DFT results

formula & symmetry & system & functional & remark & result \\
\hline
orthorhombic-phase Hf$_{0.5}$Zr$_{0.5}$O$_{2}$ with TiN(111) top and bottom electrodes and 5.6 O atoms added per nm² & - & C on O's site (1.4 Å outside the electrode's outer plane that the polarization points towards; nearest its centre are C at 0.0 Å, Ti at 2.1 Å and Hf at 2.1 Å) in a stack & PBEsol on r²SCAN geometries & atoms' shifts narrowly missed their lab check; one small model of the interface; the oxide has a head-to-head domain wall & initial-state Ti 2p binding-energy shift caused by the defect (one atom 2.1 Å from the defect's centre) -0.28 eV; initial-state Hf 4f binding-energy shift caused by the defect (one atom 2.1 Å from the defect's centre) -0.76 eV; initial-state Ti 2p binding-energy shift caused by the defect (mean over 2 atoms 2.2 Å from the defect's centre) -0.03 eV; initial-state Hf 4f binding-energy shift caused by the defect (one atom 2.2 Å from the defect's centre) -0.53 eV; initial-state O 1s binding-energy shift caused by the defect (one atom 2.9 Å from the defect's centre, the lower in value of 2 sorts there) -0.20 eV; initial-state O 1s binding-energy shift caused by the defect (one atom 2.9 Å from the defect's centre, the higher in value of 2 sorts there) -0.13 eV \\
decomposition of adsorbed cyclo[C(CH$_{3}$)(SiCl)CHCHCHCH] to adsorbed cyclo[C(CH$_{3}$)(Si)CHCHCHCH] and adsorbed Cl on Si-terminated PtSi(011) (cell axes b < a < c) & - & - & harmonic transition-state theory on optB88-vdW//rev-vdW-DF2 & the same calculation in rev-vdW-DF2 missed its lab check on barriers & log10 of the backward rate constant in s⁻¹ (300 °C, per site at unit coverages) 7.4 \\
pristine Cu(111) & - & C atom (in C3H7Cl2Si; bonded to 2 H and 2 C) of reacted Si(nPr)Cl3 (split into C3H7Cl2Si (on Cu) and Cl (on Cu)), adsorbed at an areal density of 1.14/nm² & r²SCAN+rVV10 & other products may be lower & shortest bond length C-H 1.09 Å; longest bond length C-H 1.11 Å; bond length C-C 1.52 Å; height above the adsorbate-free surface's top heavy atom 3.2 Å \\
wurtzite AlN & P63mc & Mg on Al's site next to interstitial H, in its lowest form at each charge & hybrid DFT (HSE06) & the pair may not be bound; not checked against measurements & transition level above valence band (0/-2) 3.99 eV; pressure coefficient of the transition level's height above the valence band (0/-2) 8 meV/GPa; pressure coefficient of the transition level's depth below the conduction band (0/-2) 35 meV/GPa \\
SiHI adsorbed on Si-terminated tetragonal WSi2(112) & - & - & RPBE//rev-vdW-DF2 & the same calculation in rev-vdW-DF2 missed its lab check & formation energy (against SiH4(g), HI(g) and H2(g)) -0.97 eV \\
zinc blende AlN with Sc on 66.7% of the cation sites & - & stress-free, one quasi-random Sc32Al16N48 cell & r²SCAN+rVV10 & - & effective coordination number of Al 4.0; mean bond length of Al 1.931 Å; effective coordination number of Sc 4.0; mean bond length of Sc 2.089 Å; effective coordination number of N 3.8; mean bond length of N 2.021 Å \\
one In atom filling a single Co vacancy 3.0 Å beneath the Co/Si-terminated (100) facet of CoSi & - & - & rev-vdW-DF2 & this method missed its lab check on pure metals; metastable, as a structure with a displaced host atom lies over 1 eV lower & segregation energy (from the like site 4.3 Å deep, negative if this site is favored) -0.65 eV \\
the reaction SiH4* + Br* → SiH3* + HBr* on Si-terminated ZrSi2(021) (axes c < a < b) & - & - & harmonic transition-state theory on RPBE//rev-vdW-DF2 & a lower path, on which other bonds change too, may exist & log10 of the forward rate constant in s⁻¹ (200 °C, per site at unit coverages) -4.1; log10 of the forward rate constant in s⁻¹ (300 °C, per site at unit coverages) -1.1; log10 of the forward rate constant in s⁻¹ (400 °C, per site at unit coverages) 1.0; log10 of the backward rate constant in s⁻¹ (300 °C, per site at unit coverages) 4.8 \\
the gas-phase dissociation MoCl3(NCMe)⁻ → MoCl2(NCMe)⁻ + Cl & - & NCMe: acetonitrile & ωB97M-V//ωB97X-D3(BJ) & not checked against measurements; a ground state's spin is unsure & dissociation energy at 0 K 3.63 eV \\
gas-phase reaction Ir(acac)(C4H6) → Ir(C4H6) + acac & - & C4H6: butadiene, acac: acetylacetonato & a collision-limit estimate on ωB97M-V//PBE0-D3(BJ) & not checked against measurements & log10 of an upper bound on the high-pressure rate constant in s⁻¹ (200 °C) -33.8; log10 of an upper bound on the high-pressure rate constant in s⁻¹ (300 °C) -24.1; log10 of an upper bound on the high-pressure rate constant in s⁻¹ (400 °C) -17.4 \\
pristine Ru(0001) & - & C atom (in C6H18HfN3; bonded to 3 H and N; C-N 1.44 Å) of the adsorbed product of the step Hf(NMe2)4 → Hf(NMe2)3* + NMe2*, adsorbed at an areal density of 0.99/nm² & PBEsol ΔSCF on r²SCAN+rVV10 geometries & its lab check passed, but had no case like this; the product may have lower forms; the hole is probably overscreened in this small cell; a charge-transfer final state, so the main line may lie higher & core-level C 1s binding energy (from the Fermi level, calibrated to one measured line) 285.62 eV \\
HfO$_{2}$ (amorphous, bare surface) & - & reaction [C4H9S]* + MoO2Cl2 → Cl* + [C4H9S]MoO2Cl at a full inhibitor layer of butanethiol (bound by BuSH → C4H9S* + H*; 0.8 per nm²), lateral cell area: 1.19 nm² & optB88-vdW//r²SCAN+rVV10 & not checked against measurements; an unconfirmed saddle; one patch of a glass that a learned potential made & transition-state energy (relative to the separated reactants) -1.05 eV; activation barrier (from the adsorbed state) 1.23 eV \\
isolated system of one neutral lanthanum atom and one neutral tungsten atom & - & lowest potential curve found, separated-atom asymptote set to zero & scalar-relativistic ωB97M-V & not checked against measurements; lacks spin-orbit coupling, which matters here & interaction energy (1.8 Å apart) 3.479 eV; interaction energy (2 Å apart) -1.506 eV; interaction energy (2.2 Å apart) -2.743 eV \\
the aqueous cleavage of the Si-N bond of Si(NHSiH3)2F-NHSiH3 (a cluster model of silicon nitride) by HF with H3PO4 & - & 3 further explicit waters, etchant at 1 mol/L, its parts already together, associative path & PBE0-D3(BJ)/SMD//B3LYP-D4 & this method missed its lab check & Gibbs energy of the third intermediate relative to the separated reactants (adduct, 25 °C) -13.9 kJ/mol; Gibbs energy of the fourth transition state relative to the separated reactants (2 H transfers, 25 °C) -8.5 kJ/mol; Gibbs energy of the fourth intermediate relative to the separated reactants (adduct, 25 °C) -43.2 kJ/mol; Gibbs energy of the fifth transition state relative to the separated reactants (Si-N breaks, 25 °C) -4.0 kJ/mol; Gibbs energy of the product complex relative to the separated reactants (25 °C) -44.8 kJ/mol \\
the first intermediate in the aqueous cleavage of the Si-N bond of Si(NH2)3-NH2 (a cluster model of silicon nitride) by HF with H3PO4 & - & 3 further explicit waters, etchant at 1 mol/L, its parts already together, associative path; at this point: adduct & B3LYP-D4/C-PCM & - & Si-N distance (bond to the leaving group) 1.952 Å; Si-F distance (new bond) 1.726 Å; angle between the new bond and the bond to the leaving group 176 degrees \\
bare WC(0001), ending in W & - & reaction Hf(NMe2)4 → C8H23HfN4* + H* (by C-H scission; Hf(NMe2)4 = tetrakis(dimethylamido)hafnium), lateral cell area: 0.88 nm² & optB88-vdW//r²SCAN+rVV10 & r2SCAN+rVV10 missed its lab check on barriers; crowded by its periodic images & activation barrier (from the adsorbed state) 0.65 eV; transition-state energy (relative to the separated reactants) -2.95 eV \\
zinc-blende BP & F-43m & Ru on B's site, charge +1, no free-carrier scattering, 1e20 defects/cm³ & PBEsol (partly with r²SCAN force constants) + T-matrix and Boltzmann transport & the same calculation in r2SCAN missed its lab check on dopants that give free carriers; from a small supercell, whose images affect the defect strongly & lattice thermal conductivity at 200 K 220 W/(m K); lattice thermal conductivity at 400 K 119 W/(m K); lattice thermal conductivity at 600 K 87.3 W/(m K) \\
self-trapped holes (a peroxide at charge +2) in amorphous In-Ga-Zn oxide (In:Ga:Zn = 4:1:1) & - & on atoms within a few Å of an O site at the top of the valence band, originally bonded to Zn at 1.92 Å, Zn at 1.92 Å, In at 2.04 Å & DFT (r2SCAN) & a learned potential made the glass; not checked against measurements, and a related check on crystals missed; a single hole may be bound too weakly; one site in one model; includes a lasting rearrangement of the glass & transition level below conduction band (+2/+1) 1.06 eV; transition level below conduction band (+1/0) 1.29 eV; transition level above valence band (+2/+1) 0.27 eV; transition level above valence band (+1/0) 0.04 eV \\
N on O's site in amorphous In-Ga oxide (In:Ga = 3:1) & - & at an O site originally bonded to Ga at 2.01 Å, In at 2.07 Å, In at 2.08 Å, In at 2.28 Å & DFT (r2SCAN) & a learned potential made the glass; not checked against measurements, and a related check on crystals missed; one site in one model & reaction energy of filling the O vacancy (negative if favourable) (from ½N2, charge 0 when empty and -1 when filled, Fermi level at the conduction band minimum) 1.04 eV; reaction energy of filling the O vacancy (negative if favourable) (from ½N2, charge +2 when empty and -1 when filled, Fermi level at the conduction band minimum) 1.86 eV \\
aqueous equilibrium [Cu(C3H2O4)(H2O)2]⁻ ⇌ [Cu(C3H2O4)(OH)]²⁻ + H2O + H⁺ & - & ligand, in any protonation state: malonate & ωB97M-V/C-PCM//B3LYP-D4 with no outer waters and a literature proton hydration energy & the same calculation in ωB97M-V/SMD missed its lab check & pKa at 25 °C 11.3 \\
La$_{3}$Pd$_{5}$Si & Imma, no. 74 & r2SCAN-relaxed structure, a < c < b & HSE06 + Boltzmann transport with a constant mean free path & not checked against measurements & transverse orbital magnetoresistance Δρ/ρ (averaged over three axes, with field times mean free path at 100 T nm) 3.0 %; transverse orbital magnetoresistance Δρ/ρ (averaged over three axes, with field times mean free path at 1000 T nm) 74 %; longitudinal orbital magnetoresistance Δρ/ρ (averaged over three axes, with field times mean free path at 100 T nm) 1.6 %; longitudinal orbital magnetoresistance Δρ/ρ (averaged over three axes, with field times mean free path at 1000 T nm) 31 % \\
rutile-phase TiO$_{2}$ with 2 substitutional Ge on the Ti sublattice per 8-formula-unit supercell & - & fixed-strain, single-domain calculation at 0 K on one stress-free quasirandom Cm structure, a ≤ b in the ideal rutile basis & r²SCAN+rVV10 with its own Born charges and ε∞ & this method missed its lab check; a very soft mode makes the permittivity uncertain along one axis; functionals disagree on whether it's polar; undoped rutile TiO2 comes out much too soft & static permittivity along a 270; static permittivity along b 270; static permittivity along c 64.4 \\
interstitial oxygen near the interface between amorphous HfO$_{2}$ and the underlying amorphous In$_{3}$GaZn$_{2}$O$_{8}$ & - & inside the amorphous HfO$_{2}$ film, 5.9 Å off interface 1, +2 state bonded to 2 hafnium and 1 oxygen, -2 state bonded to 3 hafnium & hybrid DFT (HSE06) & one site in one model; a metastable level; the glass itself may hold the carrier; includes a wider rearrangement of the stack; the defect moves or rebonds away from this site; not converged with the cell's size; this method missed its lab check; includes rebonding & mass-weighted displacement ΔQ between the charge states (+2/+1) 16.8 amu^½ Å \\
amorphous In-Ga-Zn oxide (In:Ga:Zn = 5:1:6) & - & Zn atom (bonded to 4 O; 3.05 Å from the defect) at interstitial H (charge +1; as a hydroxyl; nearest metals Zn at 2.5 Å, In at 2.5 Å, Ga at 2.6 Å, Zn at 2.7 Å and Zn at 3.0 Å) & HSE06 on r²SCAN geometries & such values missed their lab check; a learned potential made the glass; includes a lasting rearrangement of the glass & quadrupole coupling C_Q of ⁶⁷Zn 14.9 MHz \\